{"compound": "polar orthorhombic HfO₂", "space_group": "Pca2₁", "system": "Al-for-Hf substitution next to a Ta-for-Hf substitution", "method": "PBE0", "remark": "some electrons of Al_Hf–Ta_Hf(-5) may be the host's own; Al_Hf–Ta_Hf(-5) may not be converged; some electrons of Ta_Hf(-4) may be the host's own", "association energy (Al_Hf⁻¹ + Ta_Hf⁻⁴ → (Al_Hf–Ta_Hf)⁻⁵, isolated defects minus complex) [eV]": -0.28}
{"compound": "trigonal BaCa₂Sb₂", "space_group": "P3̄m1", "system": "(0001) face, top layer Ca, then Sb, from the bulk band edges", "method": "r2SCAN+rVV10", "electron affinity (EA) [eV]": 1.83}
{"compound": "monoclinic BaBi₂B₄O₁₀", "space_group": "P2₁/c", "system": "F-for-O substitution, site 4e at 0.44 0.12 0.41, in the growth that favours it most", "method": "r2SCAN with HSE06 band edges", "E_f(q = +1, EF = E_VBM) [eV]": -1.89, "E_f(q = 0, EF = E_VBM) [eV]": 1.59, "E_f(q = -1, EF = E_VBM) [eV]": 5.91}
{"compound": "tetragonal Cu₂BeSnS₄", "space_group": "I4̄2m", "system": "electron trapped by its own lattice distortion", "method": "DFT (r2SCAN)", "remark": "no self-trapped carrier was found", "self-trapping energy EST [eV]": 0.00}